DFT results

one layer of pseudomorphic Co on Ru(0001) | DFT (PBEsol) (remark: the added element's arrangement is assumed) | work function Φ: 4.8 eV
a-InGaZnO4 (cooling rate 3 K/ps), Zn atom (bonded to 4 O at 1.95 to 2.07 Å), pristine, quenched model 2 | r2SCAN with semicore states (remark: such values missed their lab check; a learned potential made the glass) | ⁶⁷Zn NMR quadrupolar coupling parameter C_Q: -21.4 MHz
one added water molecule (whole or as two hydroxyls) in amorphous In-Ga oxide (In:Ga = 1:2), at a site beside a void where it rests at charge 0 as two hydroxyls, with O bonded to Ga at 1.86 Å, Ga at 2.09 Å, and O bonded to Ga at 1.89 Å, Ga at 2.07 Å, Fermi level at the conduction band minimum, against water vapour | HISS (remark: a learned potential made the glass; not checked against measurements, and a related check on crystals missed; without dispersion; one site in one model) | E_f (q = 0): -0.98 eV
amorphous SiO2 with 4.1 OH per nm², tetrakis(dimethylamido)molybdenum adsorbed on a full inhibitor layer of (dimethylamino)trimethylsilane (bound by SiMe3(NMe2) + H* → SiC3H9* + C2H7N; 2.8 per nm²), 1.45 nm² cell | HSE06-D3(BJ)//r2SCAN+rVV10 (remark: not checked against measurements; one patch of a glass that a learned potential made; the slab has a lower form) | molecular adsorption energy (negative if bound): -0.58 eV